Calculated properties

Calculations on Al1 Ir1 W6 in #200 with MS-B86bl yield a ΔH_f of -0.06 eV per atom.

Calculations on Ga4Sb3P in P-43m with r2SCAN+rVV10 yield a ΔH_f of -0.23 eV per atom.

Calculations on Pd1 Zr2 in #140 with r2SCAN+SOC yield a ΔH_f of -0.49 eV per atom.

With GGA-PBEsol, we obtain for Mn1 O4 Sn2 in #135 (remark: not the ground state) a ΔH_f of -1.52 eV per atom.

Calculations on Ag3 Sr1 Zn2 in #191 with optB88-vdW (remark: doubtful: it includes the strain energy of another functional's geometry) yield a ΔH_f of -0.24 eV per atom.

With SevenNet-0 (machine-learned potential), we obtain for PtAgCuAl in P42/mmc a ΔH_f of -0.39 eV per atom.

Calculations on Ag2 S3 Se1 Si1 Zn1 in #8 with GGA-PBEsol yield a ΔH_f of -0.45 eV per atom.

Calculations on Au1 Hf1 Zr2 in #123 with HSE yield a ΔH_f of -0.31 eV per atom.

Calculations on MgV2Te4 in C2/m with GGA-PBEsol yield a ΔH_f of -0.44 eV per atom.

With LAK, we obtain for Al1 Ni2 Y1 in #194 a ΔH_f of -0.50 eV per atom.

With r2SCAN+rVV10, we obtain for As4 Hf1 Rh4 Ti3 in #215 a ΔH_f of -1.02 eV per atom.

Calculations on SnPb2Si in R3m with HSE yield a ΔH_f of 0.33 eV per atom.

With r²SCAN, we obtain for Al2 Nb1 Ru3 in #65 a ΔH_f of -0.71 eV per atom.

Calculations on Ru3Al5 in Amm2 with HSE yield a ΔH_f of -0.51 eV per atom.

Calculations on Cr1 W3 in #225 with HSE yield a ΔH_f of 0.32 eV per atom.

Calculations on In4 K1 Pb2 Rb3 Sn2 in #107 with r²SCAN yield a ΔH_f of -0.31 eV per atom.

Calculations on Hg2 Pb1 S4 Zn1 in #121 with PET-MAD-S 1.6 (machine-learned potential) yield a ΔH_f of -0.46 eV per atom.

With GGA-PBEsol, we obtain for Al1 Cu1 Mg6 in #38 a ΔH_f of 0.04 eV per atom.

Calculations on Al2 Ga2 P3 Sb1 in #156 with mBEEF (remark: doubtful: it includes the strain energy of another functional's geometry) yield a ΔH_f of -0.47 eV per atom.

Calculations on Ga3 Ge2 Ti3 Zn1 in #189 with OFR2 (remark: doubtful: it includes the strain energy of another functional's geometry) yield a ΔH_f of -0.26 eV per atom.

Calculations on Na2CdI4 in Cmmm with GGA-PBEsol yield a ΔH_f of -1.13 eV per atom.

With GGA-PBEsol, we obtain for HfZrSi in P63/mmc a ΔH_f of -0.62 eV per atom.

With HSE, we obtain for Ge1 Pt1 Ta1 in #11 a ΔH_f of -0.49 eV per atom.

As measured, ScN (Fm-3m) has a formation enthalpy of -75 kcal/mol (298 K). Calculations on rock-salt ScN with PET-OMAD-S (machine-learned potential) yield a ΔH_f of -2.11 eV per atom.